Formula & Symmetry & Method & Remark & B$_0$ [GPa] \\
\hline
tetragonal CuCdMg & No. 129 & PET-MAD-S 1.6 (machine-learned potential) & - & 63 \\
cubic Ca$_4$LiP$_3$N$_6$ & No. 229 & SevenNet-0 (machine-learned potential) & - & 67 \\
cubic RuMoTi$_2$ & No. 225 & PET-OMat-S (machine-learned potential) & - & 187 \\
cubic Pb$_3$Al & No. 221 & EAM (force field) & - & 54 \\
Pd4Mg3Al & I4/mmm & DFT-PBEsol & - & 117 \\
cubic Al$_2$RuRh & No. 225 & PET-OMAD-S (machine-learned potential) & - & 197 \\
rhombohedral RbClF$_6$ & No. 166 & PET-MAD-S 1.6 (machine-learned potential) & - & 20 \\
Y3Au2Ag & P4/mmm & DFT-PBEsol & - & 88 \\
rhombohedral CrCoO$_3$ & No. 148 & DFT-PBEsol & - & 259 \\
YZrNi4Al2 & P-6m2 & DFT-HSE06 & - & 124 \\
CoPd2In2 & P3m1 & PET-OMat-S (machine-learned potential) & - & 100 \\
tetragonal CuSc$_2$Mg$_2$ & No. 139 & SevenNet-0 (machine-learned potential) & - & 64 \\
rhombohedral CoFe$_3$MnSc & No. 160 & MACE-MPA-0 (machine-learned potential) & - & 125 \\
rhombohedral AgCaBaNaBr$_6$ & No. 146 & PET-OMat-S (machine-learned potential) & - & 20 \\
Z-phase CrTaN & - & DFT-PBEsol & - & 324 \\
Ti5Ta & P-62m & HISS & doubtful: the cell is unstable against strain in DFT & 147 \\